First-principles data

Calculations on AuSbS$_{3}$ (Pnma) with r²SCAN+rVV10 yield a calculated energy gap of 0.20 eV.